Simulation summary

* Al5Mo [R-3c], 0.2 atomic percent excess aluminum: RPBE + dilute-defect thermodynamics (remark: the same calculation in r2SCAN missed its lab check on diffusion in compounds) effective activation energy for Al-vacancy-mediated diffusion in the basal plane at 300 °C (formation + migration) 1.36 eV, effective activation energy for diffusion in the basal plane via the Al antisite-vacancy pair at 300 °C (formation + migration) 3.81 eV, effective activation energy for diffusion in the basal plane via the Mo antisite-vacancy pair at 300 °C (formation + migration) 5.40 eV, effective activation energy for Al interstitial-mediated diffusion in the basal plane at 300 °C (formation + migration) 4.40 eV
* gas-phase dissociation GeH(NMe2) → GeH + NMe2: PBE0-D3(BJ)//ωB97X-D3(BJ) (remark: not checked against measurements) BDE at 0 K 3.23 eV
* amorphous SiO2 surface with an F coverage of 4.1 nm⁻², ligand transfer F* + SiCl4 → Cl* + SiFCl3, which hands Cl to a top Si atom (originally bonded to 3 O and 1 F), in-plane supercell area: 1.45 nm2: transition-state theory on rev-vdW-DF2//r2SCAN+rVV10 (remark: r2SCAN+rVV10 missed its lab check on barriers; one patch of a glass that a learned potential made) log10 of the reaction rate per free site (s⁻¹) from the gas at 1 Torr and 150 °C -18.8, log10 of the reaction rate per free site (s⁻¹) from the gas at 1 Torr and 250 °C -15.0, log10 of the reaction rate per free site (s⁻¹) from the gas at 1 Torr and 350 °C -12.4, log10 of the surface reaction rate constant in s⁻¹ at 150 °C, from the adsorbed state -12.4, log10 of the surface reaction rate constant in s⁻¹ at 250 °C, from the adsorbed state -7.8, log10 of the surface reaction rate constant in s⁻¹ at 350 °C, from the adsorbed state -4.6
* clean W(110) surface after uptake of 3.5 Cl atoms/nm², in-plane supercell area: 0.85 nm2: r2SCAN+rVV10 mean QTAIM (Bader) atomic charge in the starting surface, surface W subsequently bonded to 1 added Cl -0.07 e, avg. Bader partial charge, surface W carrying 1 added Cl, after modification 0.13 e, mean d(W–W) of intact back bonds, pre-modification, surface W receiving 1 added Cl 2.717 Å, mean W–W back-bond length after modification, intact back bonds of surface W bonded to 1 added Cl 2.729 Å
* layered hexagonal GaN alloyed with Gd (4.17% of the cation sublattice), flat layers imposed, σ = 0, single SQS configuration, Ga46Gd2N48: r2SCAN+rVV10 effective coordination of Ga atoms 3.5, d_mean(Ga), bond length 1.944 Å, effective coordination of Gd atoms 4.5, d_mean(Gd), bond length 2.235 Å, effective coordination of N atoms 3.5, d_mean(N), bond length 1.947 Å
* HfSi [Pnma], (110) surface, outer planes as cut: Hf/Hf/Si/Si at depths of 0.0/0.5/0.9/1.2 Å, axes: 6.9 × 3.8 × 5.2 Å: rev-vdW-DF2 (remark: not checked against measurements) work function φ 3.52 eV
* elemental silicon, magnesium on a lattice site (Mg_Si), charge -1, spin 1/2, about C3v symmetry, nucleus: Si with 3 Si at 2.32 to 2.33 Å and 1 Mg at 2.66 Å, with the most spin: hybrid DFT (HSE06) ∫(ρ↑ − ρ↓) dV over the atom's Voronoi cell 0.397 electrons, s contribution to the site's PAW-sphere spin magnetisation 0.013 electrons, l = 1 component of the spin population in the atom's PAW sphere 0.155 electrons, N_d↑ − N_d↓ in the atom's PAW sphere 0.001 electrons
* SiCl2CH3* → CH3* + SiCl2* on the Si-terminated C49-TiSi2(021) surface (a < c < b): harmonic transition-state theory on rev-vdW-DF2 (remark: this method missed its lab check on barriers) decadic logarithm of the forward rate coefficient in s⁻¹ at 200 °C -0.5, decadic logarithm of the forward rate coefficient in s⁻¹ at 300 °C 1.8, decadic logarithm of the forward rate coefficient in s⁻¹ at 400 °C 3.4, log10 of the reverse reaction rate per site in s⁻¹ at unit coverages and 300 °C -0.2
* interstitial B at the coincidence interface of tetragonal WSi2(110) with Si-terminated 3C-SiC(111), one solute atom per 0.71 nm², matched at 4:9 surface cells, rotated by 0.2°, SiC strained by -1.7% and -2.5%: DFT (PBEsol) (remark: not checked against measurements; an idealized interface, with no sites tried inside the SiC) lowest segregation energy relative to an interstitial site in bulk WSi2 (negative = favored) -2.41 eV
* the gas-phase oxygen transfer Ir(MeCp) + N2O → IrO(MeCp) + N2: CCSD(T)//ωB97X-D3(BJ) (remark: the same calculation in ωB97M-V missed its lab check on transition metals' reaction enthalpies; strong spin-orbit coupling is left out) heat of reaction ΔH at 298 K -534.9 kJ mol⁻¹
* wurtzite GaN co-doped with Sr (4.17% of cation sites) and Si (4.17% of cation sites), σ = 0, single SQS configuration, Ga44Sr2Si2N48: r2SCAN+rVV10 unit-cell volume per cation site 23.03 Å^3, lattice constant ratio (c/a) 1.628, average internal parameter u 0.3768
* nitrogen substituting for oxygen in amorphous indium gallium zinc oxide (In:Ga:Zn = 1:1:2), charge -1, as a nitride ion, with N bonded to Zn at 1.88 Å, Zn at 1.94 Å, Zn at 2.01 Å, In at 2.05 Å: DFT (r2SCAN) (remark: a learned potential made the glass) highest harmonic frequency from a partial Hessian of the defect atoms only 645 cm⁻¹, net Bader charge of that nitrogen atom -1.48 e
* 4H-carborundum [P63mc], titanium interstitial (Ti_i), total magnetization (μB): 0 for q = +4, 1 for q = +3: HSE06 + one-dimensional multiphonon theory (remark: an unsure charge correction; the repulsion is overstated; depends on where the coupling is taken; such values missed their lab check badly, and real capture can be far faster) direct multiphonon-emission cross section for valence-band hole capture at 300 K, q = +3 1.2e-22 cm², direct multiphonon-emission cross section for valence-band hole capture at 150 K, q = +3 1.2e-24 cm², direct multiphonon-emission cross section for valence-band hole capture at 450 K, q = +3 1.1e-21 cm², direct multiphonon rate coefficient for hole capture at T = 300 K into the defect with initial charge q = +3 1.1e-15 cm³/s, apparent activation energy E_σ for hole capture at charge +3, from the cross-section near 300 K 0.15 eV
* the gas-phase dissociative electron attachment e⁻ + GeCl(OEt) → GeCl⁻ + OEt: ωB97M-V//ωB97X-D3(BJ) (remark: not checked against measurements; a structure keeps a stray imaginary mode) thermodynamic threshold (T = 0 K) 2.64 eV
* gaseous MnBr2: PBE0-D3(BJ) distance from the central Mn to the ligand Br atom 2.317 Å, intrinsic atomic orbital partial charge on the central manganese 1.23 e, q_Bader(Mn), central atom 1.26 e
* amorphous In-Zn-O with In:Zn = 1:1, O atom (bonded to 4 In and 1 Zn at 2.00 to 2.62 Å), pristine, quenched model 3: r2SCAN with semicore states (remark: such values missed their lab check; a learned potential made the glass) oxygen-17 quadrupolar coupling C_Q 3.38 MHz
* the gas-phase dissociative ionization e⁻ + SiMeI3 → SiI3⁺ + CH3 + 2 e⁻: B2GP-PLYP-D3(BJ)//ωB97X-D3(BJ) (remark: not checked against measurements) thermodynamic threshold (T = 0 K) 10.70 eV
* nonpolar orthorhombic Pbcn polymorph of HfO2 at cation fractions of 3.12% Sc and 3.12% Ta, σ = 0, single SQS configuration, Hf30ScTaO64: DFT (PBEsol) (remark: not checked against measurements) shortest edge length of the pseudo-cubic unit cell 4.897 Å, middle pseudocubic lattice parameter 5.196 Å, longest pseudocubic axis 5.714 Å
* isolated slab of 6 cation layers cut parallel to the (100) plane of β-Ga2O3 (space group C2/m), indexed on a 12.2 × 3.0 × 5.8 Å cell, 2×1 cell, with 2 × (O replaced by 2 F) on each face per 35 Å² cell: r2SCAN+rVV10 (remark: not checked against measurements) average Bader charge per cation in cation layer 1 from each surface, both sides averaged 2.02 e, average Bader charge per cation in cation layer 2 from each surface, both sides averaged 1.95 e, average Bader charge per cation in cation layer 3 from each surface, both sides averaged 1.96 e
* Pbca-ZrO2 (antipolar orthorhombic polymorph), coherent with the (001) plane of the polar phase at +1% biaxial strain, in its own most stable orientation: r2SCAN+rVV10 (remark: not checked against measurements) theoretical band gap 4.34 eV
* benzotriazole adsorbed on bare Ru(0001), adsorbed as the whole molecule, 0.99 per square nanometre: rev-vdW-DF2 shortest bond from adsorbate N to surface Ru 2.11 Å
* Ti-doped tetragonal Hf0.5Zr0.5O2 (P42/nmc) with 6.25% of the cation sites substituted, film constrained in plane to the (111) net of the polar phase, biaxially strained by 0%, own lowest-energy orientation, alloy modeled by one Hf15Zr15Ti2O64 SQS: HSE06 on r2SCAN+rVV10 geometries (remark: not checked against measurements) theoretical band gap (counting any defect levels) 5.18 eV
* rutile tin(IV) oxide, tin-site indium (In_Sn): hybrid DFT (HSE06) In–O nearest-neighbour bond length for charge +1 2.02 Å, In off-site displacement, q = +1 0.34 Å, In–O nearest-neighbour bond length for charge 0 2.08 Å, In off-site displacement, q = 0 0.13 Å, In–O nearest-neighbour bond length for charge -1 2.13 Å, In off-site displacement, q = -1 0.00 Å
* HF(ads) on freestanding ML-WS2, adsorbed as the whole molecule, 0.72 per square nanometre: RPA@PBEsol//r2SCAN+rVV10 (remark: not checked against measurements) energy of adsorption, negative when adsorption is favorable -0.07 eV